Simulation summary

Within r²SCAN, Ir in Fm3̄m, no. 225 (in shear on (001) along [100], other stresses relaxed) (remark: past the first instability in r2SCAN) is found to have an interatomic distance of the Ir-Ir neighbours stretched most by the load at 12.2% strain in shear of 2.932 Å, an interatomic distance of the Ir-Ir neighbours stretched most by the load at 14% strain in shear of 2.972 Å, an interatomic distance of the Ir-Ir neighbours stretched most by the load at 15.8% strain in shear of 3.015 Å and an interatomic distance of the Ir-Ir neighbours stretched most by the load at 17.5% strain in shear of 3.060 Å.